DFT results

* intermetallic Hf4Fe in I4/m, (100) surface plane, d_slab = 3.8 Å: r²SCAN density of states within about 0.2 eV of the Fermi energy 0.787 states/eV per atom, near-EF spin polarization -31.52 %, highest spin magnetic moment among all atomic sites 2.788 Bohr magnetons
* intermetallic AgIn3 in P-6m2, (11-20) surface plane, d_slab = 9.7 Å: AM05 (remark: doubtful) density of states within about 0.2 eV of the Fermi energy 0.307 states/eV per atom
* CaY2Te3 in Immm, (010) surface, 9.2 Å film: GGA-PBEsol density of states within about 0.2 eV of the Fermi energy 0.483 states/eV per atom
* RuNi4 in Immm: r²SCAN density of states within about 0.2 eV of the Fermi energy 1.460 states/eV per atom
* intermetallic TiAg2 in P6/mmm, (10-11) surface plane, d_slab = 11.1 Å: HSE06 density of states within about 0.2 eV of the Fermi energy 0.609 states/eV per atom
* Y2Fe2CSn2 in C2/m, (010) surface plane, d_slab = 10.1 Å: GGA-PBEsol density of states within about 0.2 eV of the Fermi energy 0.829 states/eV per atom, near-EF spin polarization -12.14 %, highest spin magnetic moment among all atomic sites 1.329 Bohr magnetons
* Sc4C2F in R-3m, (11-20) surface plane, d_slab = 6.6 Å: HSE06 density of states within about 0.2 eV of the Fermi energy 0.374 states/eV per atom
* Ti5GaSb2 (titanium gallium antimonide) in I4/mcm, (101) surface plane, d_slab = 11.5 Å: GGA-PBEsol density of states within about 0.2 eV of the Fermi energy 1.130 states/eV per atom